Computed values

| crystal | symmetry | system | method | remark | result |
|---|---|---|---|---|---|
| pair of neutral O and Sn atoms in vacuum | - | energy: CM frame, scattering: classical, potential: repulsive part, state: lowest found | scalar-relativistic LDA | not checked against measurements | σ_MT(E = 100 eV) 3.02 Å²; σ_MT(E = 300 eV) 1.78 Å²; σ_MT(E = 1000 eV) 0.885 Å²; σ_MT(E = 3000 eV) 0.403 Å² |
| polar Pca2₁ Hf₀.₅Zr₀.₅O₂ containing Gd on 12.5% of cation sites together with compensating O-site vacancies on 3.12% of O sites | - | biaxially strained (0%) (001) film, one Hf₁₄Zr₁₄Gd₄O₆₂ special quasi-random supercell, monodomain state, direction 1 the long axis and direction 3 the polar axis, with P measured from fluorite | LDA | not checked against measurements | C11 357 GPa; C22 385 GPa; C33 386 GPa; C23 141 GPa; C13 135 GPa; C12 158 GPa |
| the gas-phase dissociation GaMe2(CH2Ph) → GaMe(CH2Ph) + CH3 | - | - | B2GP-PLYP-D3(BJ)//ωB97X-D3(BJ) | not checked against measurements | bond dissociation energy (BDE) at 0 K 3.14 eV |
| a-InGaZnO₄ (low density, 5.24 g/cc) | - | In atom (neighbours O at 2.03, 2.05, 2.08, 2.11 and 2.54 Å; nearest metal Zn at 3.05 Å; 3.33 Å from the defect) at an O vacancy (charge +1; the missing O was bonded to 3 In and 1 Zn; nearest metals In at 1.6 Å, In at 2.0 Å, In at 2.8 Å, Zn at 2.8 Å and Zn at 3.3 Å) | HSE06 on r2SCAN geometries | a learned potential made the glass; this form is never the stable one in HSE06 | s-orbital spin population in the atom's PAW sphere 0.002 electrons; p-projected spin density integrated over the atomic PAW sphere 0.001 electrons; on-site d spin population (PAW sphere) 0.001 electrons |
| alpha-quartz silica | P3₂21 | F-vacancy pair (F_O–V_Si), charge 0, C1 symmetry, local vibrational mode: the highest of 2, mainly a stretch of O-O, in a phonon gap | r2SCAN | its lab check passed, but had no case like this | harmonic frequency ω 987 cm⁻¹; harmonic vibrational frequency with ¹⁸O substituted for ¹⁶O at the defect O atom 971 cm⁻¹; localized-mode frequency in the harmonic approximation with an O at 1.48 Å from the defect's O labeled as ¹⁸O rather than ¹⁶O 964 cm⁻¹ |
| SiF on Ir(111) | - | - | optB88-vdW//rev-vdW-DF2 | the same calculation in rev-vdW-DF2 missed its lab check | formation energy taking HF(g), SiH₄(g) and H₂(g) as reference states -3.24 eV |
| Ga on Mo's site in free-standing monolayer 2H-MoS2 | - | - | r2SCAN+rVV10 | such values missed their lab check | (+1/0) CTL above the VBM -0.06 eV; (+1/0) CTL below the CBM 1.83 eV; vacuum-referenced (+1/0) charge transition level -6.22 eV; (0/−1) CTL above the VBM 1.10 eV; (0/−1) CTL below the CBM 0.67 eV; vacuum-referenced (0/-1) charge transition level -5.06 eV |
| monoclinic hafnium oxide | P2₁/c | Mg atom occupying a Hf lattice site (Mg_Hf), charge -2, C1 symmetry, atom: the defect's Mg, with 7 O as neighbours | r2SCAN | - | maximum eigenvalue of the atom's 3×3 on-site Hessian block (all other atoms frozen) 9.13 eV/Å²; second-largest eigenvalue of the single-atom Hessian (all other atoms frozen) 7.34 eV/Å²; lowest eigenvalue of the single-atom Hessian (all other atoms frozen) 6.27 eV/Å² |
| clean Co(0001) | - | reaction MoF6 → MoF5* + F* (dissociative adsorption), 0.84 nm² surface cell | r2SCAN+rVV10 | the saddle covers only a later part of the step | Bader charge on the reacting Mo atom in the transition state 2.21 e; Bader charge on the reacting F atom in the transition state -0.70 e |
| clean (0001) face of Al₂O₃ in the alpha phase | - | Si atom (in C2H7Si; bonded to H and 2 C, and to O of the surface) of reacted SiHMe3 (split into C2H7Si (on Al and O) and CH3 (on Al)), adsorbed at a surface density of 0.73 × 10¹⁴ per cm² | r2SCAN ΔSCF on r2SCAN+rVV10 geometries | not checked against measurements; other products may be lower | core-level Si 2p3/2 binding-energy shift (relative to Si bonded to H and 3 C in gaseous SiHMe3) 0.87 eV; initial-state part of the Si 2p3/2 shift (relative to Si bonded to H and 3 C in gaseous SiHMe3) 1.88 eV; final-state (screening) part of the Si 2p3/2 shift (relative to Si bonded to H and 3 C in gaseous SiHMe3) -1.01 eV |
| Sn(NMe2)4 adsorbed on bare Si0.5Ge0.5(100), with buckled dimers (p(2×2)) | - | coverage 0.82 per nm², reacted: split into SnC6H18N3 (on Ge and Si) and C2H6N (on Si), 1 Sn-N bond opened | RPBE-D3//r2SCAN+rVV10 | the same calculation in r2SCAN+rVV10 missed its lab check; one random arrangement of the alloy; other products may be lower | E_ads for reactive adsorption from the gas phase (negative if exothermic) -4.28 eV |
| decomposition of surface-bound MoO(OH) to surface-bound MoO and OH on silicon-terminated tetragonal MoSi₂(112) | - | - | r2SCAN+rVV10//rev-vdW-DF2 | this method puts whole depositions too far uphill | energy of reaction with all species adsorbed separately -0.33 eV |